First-principles data

compound	space group	system	theory	remark	result
the Σ59 (7-13)[11-2] symmetric tilt grain boundary in CsCl-type IrAl	-	-	r²SCAN	not checked against measurements	work of separation 3.45 J/m²
clean TiO2 anatase (101)	-	ordered monolayer of the carboxylic acid C9H18O2 (R-COOH → RCOO* + H*, R = octyl, H* on a surface anion)	optB88-vdW on rev-vdW-DF2 geometries	not checked against measurements; a small difference, which magnifies errors; at one density or more, protons moved, so the layer isn't quite the equation's product	ΔE per added molecule (2.58 → 3.45 molecules/nm², ΔE < 0 favorable) -2.2 eV; ΔE per added molecule (3.45 → 5.17 molecules/nm², ΔE < 0 favorable) -2.1 eV
amorphous Ga-Zn-O with Ga:Zn = 2:1	-	O atom (bonded to 2 Ga and 1 Zn; 3.67 Å from the defect) at interstitial H (charge +1; as a hydroxyl; nearest metals Ga at 2.4 Å, Zn at 2.5 Å, Ga at 2.7 Å, Ga at 2.8 Å and Zn at 2.8 Å)	LAK on r2SCAN geometries	such values missed their lab check; a learned potential made the glass; the sign means little, as η is near 1	electric quadrupole coupling constant C_Q of the O-17 nucleus -5.12 MHz
sphalerite (ZnS)	-	F_i migration, path: the lowest for long-range travel, charge -1	r²SCAN	not checked against measurements	lowest principal value of the elastic dipole difference, saddle point minus orientation-averaged ground state (positive = expansive) -4.6 eV; intermediate principal value of the saddle-point elastic dipole tensor relative to the orientation-averaged ground state (positive = expansive) -2.4 eV; largest eigenvalue of ΔP_ij = P_ij(saddle) − ⟨P_ij(ground state)⟩ averaged over orientations (positive for lattice expansion) 3.6 eV
Ba-doped monoclinic ZrO2 (P21/c) with Ba on 9.38% of cation sites and charge-compensating vacancies on 4.69% of O sites	-	fully relaxed, single Zr29Ba3O61 SQS	r2SCAN+rVV10	not checked against measurements; the polar phase is strongly distorted	energy difference from the polar Pca2_1 phase, E − E(Pca2_1) 13.6 meV per formula unit
amorphous SiO2 with 4.1 OH per 100 Å² of surface	-	reaction O-H* + MoO2Br2 → O-MoO2Br* + HBr at a full inhibitor layer of acetic acid (bound by AcOH + OH* → C2H3O2* + H2O; 3.4 per nm²), at a gas pressure of 10 Pa, in a 1.45 nm² simulation cell	transition-state theory on HSE06-D3(BJ)//r2SCAN+rVV10	not checked against measurements; one patch of a glass that a learned potential made; the slab has a lower form; with estimated vibrations	Arrhenius E_a of the reaction from the adsorbed state at 400 °C 1.64 eV; log k (base 10, k in s⁻¹) for the surface reaction from the adsorbed state at 400 °C 0.9; log10 k_r (reverse reaction, k_r in s⁻¹) at 400 °C 4.2; E_A (Arrhenius) for volatile product desorption at 400 °C 0.28 eV; log10 of the desorption rate constant of the gaseous product in s⁻¹ at 400 °C 12.6; log10 of the reaction probability at 400 °C -10.1
zinc-blende InP	F-43m	Sn on P's site	HSE06	not checked against measurements	donor level (+1/0) above E_v 0.12 eV; donor level (+1/0) below E_c 1.30 eV; acceptor level (0/−1) above E_v 0.59 eV; acceptor level (0/−1) below E_c 0.83 eV
W(110)/m-HfO2(010)/W(110) stack with 5.6 extra O atoms per nm²	-	Hf atom (bonded to 5 O at 2.02 to 2.13 Å and 1 N at 2.13 Å; bonded to the added N; 2.9 Å into the monoclinic HfO2(010) from the electrode's outer plane) at N on O's site (1.7 Å into the monoclinic HfO2(010) from the electrode's outer plane) in a stack	PBEsol ΔSCF on r2SCAN geometries	atoms' shifts narrowly missed their lab check; one small model of the interface; without the defect, a final state screened by an electron from the metal, up to 1 eV under the poorly screened one; a final state screened by an electron from the metal, up to 1 eV under the poorly screened one; the frozen core made Hf's shifts 21% too large in test molecules	ΔE_B(Hf 4f) relative to the same atom in the defect-free system -0.33 eV; ΔE_B^initial(Hf 4f) vs. the same atom without the defect -0.21 eV; ΔE_B^final(Hf 4f), screening term only, vs. the same atom without the defect -0.12 eV
monoclinic ZrO2	P21/c	K_i center	r²SCAN	a lower state may be missing	number of unpaired electrons in the +1 charge state 0.0; number of unpaired electrons in the 0 charge state 1
single Ta adatom on clean Si(100)-p(2×2) with buckled dimers	-	-	PBEsol	the same calculation in r2SCAN+rVV10 missed its lab check on metal adatoms	adatom adsorption energy E_ads (gas-phase atom as zero, negative if bound) -7.570 eV
reaction Ti(N(CH3)2)3Cp(g) + 13/2 [AlH(CH3)2]2(g) → Al3Ti(s) + Al(CH3)2Cp(g) + 9 Al(CH3)3(g) + 3 HCN(g) + 19/2 H2(g)	-	-	ωB97M-V with measured sublimation enthalpies and rev-vdW-DF2's formation energy of the solid	this method missed its lab check	reaction enthalpy ΔH at T = 298 K 8.16 eV
the 180° domain wall on (10-10) in wurtzite Al0.500Sc0.500N	-	the zigzag inversion boundary IDB*, one random arrangement of 216 sites	r2SCAN+rVV10	-	cell length a (monodomain) 3.381 Å; single-domain lattice constant c 4.825 Å
CuAu-ordered GaAlAs2	P-4m2	interstitial B, an ordered alloy	r2SCAN with HSE06 band edges	a lower state may be missing; a further charge may be stable	most positive stable charge state 1 e; lowest stable net charge -1 e
the reaction MoO2(NH2)Br* → MoO2Br* + NH2* on Mo/N-terminated β-Mo2N(001)	-	-	rev-vdW-DF2	this method missed its lab check	forward barrier E_a,fwd, referenced to the adsorbed reactant 0.91 eV
Ti-site Al at the (011) twin boundary in the C54 phase of TiSi2	-	substituting on the most compressed Ti site, one solute atom per 1.13 nm², with a the shortest axis and c the longest	r²SCAN	not checked against measurements	segregation energy relative to a substitutional site in bulk TiSi2 (negative = favorable segregation) 0.10 eV
the aqueous equilibrium [Bi(H2O)8]³⁺ + C2H4NO2⁻ ⇌ [Bi(C2H5NO2)(OH)(H2O)3]²⁺ + 4 H2O	-	ligand, in any protonation state: glycinate	DLPNO-CCSD(T)/CBS//B3LYP-D4 plus ωB97M-V/SMD solvation with no outer waters	the same calculation in ωB97M-V/SMD missed its lab check; the method's mean absolute error on like measurements is 9.5 log units	log K for binding at 25 °C 23.3
monoclinic Ga2O3	-	Cu_i center, defects of charge +1 at 1×10²⁰ cm⁻³, no scattering by free electrons or holes, mean over crystal directions	HSE06 (partly with r2SCAN force constants) + T-matrix and Boltzmann transport	the same calculation in r2SCAN missed its lab check on dopants that give free carriers; the defect's scattering is probably a little low	k_L (T = 200 K) 21.2 W/(m K); k_L (T = 400 K) 10.3 W/(m K); k_L (T = 600 K) 6.98 W/(m K)
gaseous FeCl(CO)2	-	name: dicarbonylchloroiron	binary-encounter-Bethe (BEB) theory on Hartree-Fock orbitals with an ωB97M-V threshold	not checked against measurements; Hartree-Fock's electronic state may differ from DFT's; a ground state's spin is unsure	total cross section for ionization by electron impact at 10 eV 0.144 Å²; total cross section for ionization by electron impact at 12 eV 0.400 Å²; total cross section for ionization by electron impact at 15 eV 1.45 Å²; total cross section for ionization by electron impact at 20 eV 3.27 Å²; total cross section for ionization by electron impact at 30 eV 6.60 Å²; total cross section for ionization by electron impact at 50 eV 9.74 Å²
AlN(0001) surface with 3/4 ML NH2 and 1/4 ML NH3 atop Al, after substitution of F for 6.0 NH2 per nm²	-	removal of one surface atom as AlF3(g), A = 1.00 nm² per surface cell	HSE06//r2SCAN+rVV10	not checked against measurements; an upper bound; the polar slab has an unscreened field	minimum removal energy over the sites sampled, any ligands coming from the surface 7.69 eV
β-Ga2O3 (C2/m) with Al on 4.17% of the Ga sites (1.6×10²¹ cm⁻³)	-	periodic array of neutral dopants, site beside 6 O, at the undoped r2SCAN lattice, site symmetry m, no spin-orbit coupling	r²SCAN	not checked against measurements; another form is close in energy, and other methods may prefer it	dopant scattering strength for electrons 1.21 eV from the band edge at scattering vector 0.67 Å⁻¹, as rms matrix element times cell volume 21 eV Å³
c-[CH(SiH2)CHCHCHCH] adsorbed on NiSi2(111) with Si termination	-	-	rev-vdW-DF2	this method missed its lab check	formation energy E_f with respect to gaseous SiH4, CH4 and H2 4.47 eV
polar Pca2₁ phase of Hf0.5Zr0.5O2 with 12.5 cat.% Tb and compensating vacancies on 3.12% of O sites	-	fully relaxed, single Hf14Zr14Tb4O62 SQS	r²SCAN	-	ε_r^S (static, mean) 24.8; ε_11^S (static, a = long axis) 21.0; low-frequency dielectric constant along [010], clamped cell 25.0; static dielectric tensor component ε_33 at fixed strain, with 3 along the polar axis c 28.4
vapor-phase elimination of atomic F from SeF6 to give SeF5	-	-	CCSD(T)//ωB97X-D3(BJ)	not checked against measurements	bond dissociation energy at 0 K 3.96 eV
gaseous Ti(NMe2)⁺	-	triplet, cation of: (dimethylamido)titanium	ωB97X-D3(BJ)	-	Hirshfeld charge on Ti 0.91 e; Hirshfeld partial charge of the N(CH3)2 ligand 0.09 e; Hirshfeld spin population on the Ti atom 1.98; Hirshfeld spin on the dimethylamide ligand 0.02
aqueous cleavage of the Sn-O bond of Sn(OH)3-OGa(OH)2(H2O) (a cluster model of an oxide of In, Ga, Zn or Sn, such as IGZO or ITO) by H3PO4	-	3 additional explicit waters, etchant concentration 1 mol/L, via initial coordination of the entering group to the metal	ωB97M-V/SMD//B3LYP-D4	this method missed its lab check; includes the metal's uptake of water; the metal may hold too few waters; forms with a further bridge, which can be much lower, were left out	electronic energy of the pre-reaction complex with respect to the separated reactants -124.3 kJ mol⁻¹; ΔE_elec of TS1 (Sn-O formation) vs. separated reactants -131.2 kJ mol⁻¹; ΔE_el(INT1, bond intact, new non-aqua ligand on the metal) vs. separated reactants -149.2 kJ mol⁻¹; ΔE(TS2, 2 H transfers) relative to separated reactants -141.3 kJ mol⁻¹; electronic energy change from separated reactants to the second intermediate, in which the metal has gained a ligand other than water and the bond is still intact -178.5 kJ mol⁻¹; electronic energy change from the separated reactants to the third transition state, in which a new Sn–O bond is formed -149.0 kJ mol⁻¹
HfN	Fm-3m	Si solute, rich limits from the elemental reference phases or the onset of spontaneous vacancy formation, neglecting secondary compound phases	r²SCAN	not checked against measurements	equilibrium interstitial diffusion activation energy Q in the Hf-rich limit, measured from its lowest-energy site 8.08 eV; equilibrium interstitial diffusion activation energy Q in the N-rich limit, measured from its lowest-energy site 7.20 eV
amorphous InGaZnO4	-	O vacancy holding one H (charge 0; as H on metal; the missing O was bonded to 1 In, 1 Ga and 1 Zn; nearest metals In at 1.9 Å, Zn at 2.0 Å, Ga at 2.3 Å, In at 2.8 Å and In at 3.5 Å)	HSE06 on r2SCAN geometries	not checked against measurements; a learned potential made the glass; it may ionize in a larger cell; this form is never the stable one in HSE06	rms EPR linewidth ΔB_rms (whole pattern, In, Ga and H hyperfine structure) 387.6 mT; standard deviation of the full EPR spectrum due to In, Ga and H hyperfine splittings excluding the largest-contributing nucleus 77.5 mT; spin delocalization (participation ratio, fraction of the ~170-atom cell) 0.050
gas-phase reaction Pt(dmap)2 + H2O → Pt(OH)(dmap) + Hdmap	-	dmap: 1-dimethylamino-2-propoxo	CCSD(T)//PBE0-D3(BJ)	not checked against measurements; the saddle lies below the separated products; the barrier from the reactants' complex may be much higher	ΔH^‡ at 298 K for one step, referenced to isolated reactants 101.8 kJ mol⁻¹
an N vacancy near the interface of SiO2 on the polar faces of GaN	-	5.9 Å into the GaN from interface 2, the N face, (000-1), of GaN against SiO2, at a site bonded to 4 Ga	HISS	one site in one model; a metastable level in HSE06; the same calculation in HSE06 missed its lab check	trap energy E_T − E_V for the +2/+1 transition, with respect to the GaN valence band 0.76 eV
the aqueous equilibrium [ReO3(OH)(H2O)] + Cl⁻ + H⁺ ⇌ [ReO3Cl(H2O)2]	-	-	r2SCAN-D4/SMD//B3LYP-D4 with no outer waters and a literature proton hydration energy	not checked against measurements, and ωB97M-V/SMD's mean absolute error on binding constants is 8.1 log units	log K_eq at 25 °C 2.2
SiMe3Cl adsorbed on hydroxylated hexagonal La2O3(0001), with 10.0 OH per nm²	-	coverage 0.83 per nm², reacted: split into SiC3H9 (on O) and Cl (on La), 1 Si-Cl bond opened	RPBE-D3//r2SCAN+rVV10	not checked against measurements; one of several forms of this termination; the surface is metastable, as it has a lower form; other products may be lower	ΔE_ads, reactive, from the gas phase (exothermic < 0) -2.05 eV
beta-Si3N4	-	As_N center, charge +1, spin 1/2, on the N site with 3 Si at a mean 1.73 Å, about C3h symmetry, nucleus: Si with 4 N at 1.73 to 1.77 Å, 3.38 Å from the atom with the most spin, mean of 6 alike	PBEsol on HSE06 geometries	this charge is never the stable one; the isotropic part lacks core polarization	²⁹Si isotropic hyperfine coupling constant 2.52 MHz; ²⁹Si dipolar hyperfine coupling T (A∥ = a_iso + 2T) -0.49 MHz